Calculations on VTaMnGe (F-43m) with PBEsol+SOC yield an average DOS within approximately ±0.2 eV of the Fermi level of 1.278 states/eV per atom.
With r²SCAN, we obtain for Co$_{4}$V$_{2}$Si$_{3}$Ge (#38) an average DOS within approximately ±0.2 eV of the Fermi level of 0.744 states/eV per atom, a near-E$_{F}$ spin polarization of 20.78 % and a highest spin moment of any atom of 2.106 Bohr magnetons.
Calculations on ScInGaTiO6 (R3) (on the lattice of ScInGaCrO6) with DFT-LDA yield an average DOS within approximately ±0.2 eV of the Fermi level of 0.536 states/eV per atom, a near-E$_{F}$ spin polarization of 92.22 % and a highest spin moment of any atom of 0.723 Bohr magnetons.
Calculations on Ni$_{2}$Se (#63) with DFT-LDA yield an average DOS within approximately ±0.2 eV of the Fermi level of 1.130 states/eV per atom.
With HSE, we obtain for LaSc$_{2}$ZnN (#123) an average DOS within approximately ±0.2 eV of the Fermi level of 0.538 states/eV per atom, a Voigt–Reuss–Hill shear modulus of 53.99 GPa, a Young's modulus (Voigt–Reuss–Hill average) of 134.5 GPa, a C11 of 154.3 GPa, a C12 of 79.16 GPa and a C13 of 34.00 GPa.
Calculations on Hf$_{6}$AlGaN$_{2}$ (#38) (under uniaxial strain of +0.8% in the [001] direction) with r²SCAN yield an average DOS within approximately ±0.2 eV of the Fermi level of 0.451 states/eV per atom, a strain energy of 0.578 meV per atom and a σ$_{uniaxial}$ (tensile > 0) of 1.468 GPa.
Calculations on ScPt$_{6}$Ag (#123) (ε$_{biax}$ = +1.6% in the (001) plane) with DFT-LDA yield an average DOS within approximately ±0.2 eV of the Fermi level of 0.994 states/eV per atom, a strain energy of 7.051 meV per atom and an average in-plane stress (σ$_{xx}$ + σ$_{yy}$)/2 (tensile > 0) of 4.337 GPa.
Calculations on Pt$_{4}$NiCu$_{3}$ (#123) with rVV10 yield an average DOS within approximately ±0.2 eV of the Fermi level of 0.918 states/eV per atom, a near-E$_{F}$ spin polarization of -30.79 % and a highest spin moment of any atom of 0.868 Bohr magnetons.
Calculations on Ru with MS-PBEl yield an average DOS within approximately ±0.2 eV of the Fermi level of 0.750 states/eV per atom and an average electron speed at the Fermi level of 7.081 10⁵ m/s.
With GGA-PBEsol, we obtain for LiYbPb (#187) an average DOS within approximately ±0.2 eV of the Fermi level of 0.367 states/eV per atom.
With GGA-PBEsol, we obtain for rutile TaO$_{2}$ (ε$_{biax}$ = -2.4% in the (110) plane) an average DOS within approximately ±0.2 eV of the Fermi level of 0.362 states/eV per atom, a strain energy of 29.52 meV per atom and an average in-plane stress (σ$_{xx}$ + σ$_{yy}$)/2 (tensile > 0) of -17.56 GPa.
With r²SCAN, we obtain for MgGdPd4In2 (R-3m) an average DOS within approximately ±0.2 eV of the Fermi level of 0.366 states/eV per atom, a near-E$_{F}$ spin polarization of 4.68 % and a highest spin moment of any atom of 6.823 Bohr magnetons.
With GGA-PBEsol, we obtain for L12 TiRh$_{3}$ (remark: doubtful: the k-mesh, or the interpolation on it, may be too coarse) an average DOS within approximately ±0.2 eV of the Fermi level of 0.920 states/eV per atom.
With DFT-LDA, we obtain for MoSi2-type Au$_{2}$Al an average DOS within approximately ±0.2 eV of the Fermi level of 0.235 states/eV per atom and an average electron speed at the Fermi level of 11.55 10⁵ m/s.
Calculations on MnNi$_{6}$Cu (#123) with HSE12 yield an average DOS within approximately ±0.2 eV of the Fermi level of 0.395 states/eV per atom, a near-E$_{F}$ spin polarization of -54.69 % and a highest spin moment of any atom of 4.066 Bohr magnetons.
Calculations on MgSe$_{2}$ (#194) with r²SCAN+D3(BJ) (remark: doubtful: the cell's symmetry or starting geometry may have kept it from a lower structure) yield an average DOS within approximately ±0.2 eV of the Fermi level of 0.592 states/eV per atom and a total-energy difference E − E_Pa$\bar{3}$ of 639.8 meV per atom.